Computed values

crystal	symmetry	method	resistivity–mean free path product along the worst axis [×10⁻¹⁶ Ω m²]
monoclinic Sn2Pt	P2_1/c	r²SCAN	20.7
Fe2NiIr	Cmmm	r²SCAN	20.4
tetragonal ZnRh5Ca2As2	P4/mbm	r²SCAN	71.3
monoclinic In3AuBa3	C2/m	r²SCAN	103